{"compound": "amorphous SiO2 with 4.1 OH per 100 Å² of surface", "system": "(dimethylamino)dimethyl(octyl)silane adsorbed, slab cell with a surface area of 2.90 nm²", "method": "transition-state theory on r2SCAN+rVV10", "remark": "not checked against measurements; crowded by its periodic images; one patch of a glass that a learned potential made; the slab has a lower form", "Arrhenius activation energy of molecular desorption at 250 °C [eV]": 1.28, "log10 of the pre-exponential factor for molecular desorption in s⁻¹ at 250 °C": 20.0, "log10 of the molecular desorption rate constant in s⁻¹ at 150 °C": 4.8, "log10 of the molecular desorption rate constant in s⁻¹ at 250 °C": 7.7, "log10 of the molecular desorption rate constant in s⁻¹ at 350 °C": 9.7, "log10 of the molecular desorption rate constant in s⁻¹ at 450 °C": 11.1}